Simulation summary

Compound, Symmetry, Functional, Remark, Formation enthalpy [eV atom⁻¹]
In3Ga3Al4P6Sb4, "Cm, monoclinic", PET-OMat-S (machine-learned potential), -, -0.23
Ag3GaAl2, Pmmn, HSE, doubtful: it includes the strain energy of another functional's geometry, -0.05
Pd7SnP2Te2, "I4/mmm, tetragonal", HSE, doubtful: it includes the strain energy of another functional's geometry, -0.57
TaWNb2Co6Al6, "I4mm, tetragonal", PET-OMat-S (machine-learned potential), -, -0.20
LaScAgGa, "F-43m, cubic", r2SCAN+SOC, -, -0.42
In7GaSe5S3, P3m1, GGA-PBEsol, doubtful: it includes the strain energy of another functional's geometry, -0.49
AgInSn, "P2/m, monoclinic", MACE-MPA-0 (machine-learned potential), -, 0.00
HfZrN2, P63/mmc, HSE, doubtful: it includes the strain energy of another functional's geometry, -1.87
TaFeGe, "P-62m, hexagonal", r²SCAN, -, -0.12
Hf2IrCo2, P4/mbm, optB86b-vdW, doubtful: it includes the strain energy of another functional's geometry, -0.56
CuAgV2O6, Immm, mBEEF, doubtful: it includes the strain energy of another functional's geometry, -1.74
VMnAl2, "F-43m, cubic", r2SCAN+rVV10, -, -0.22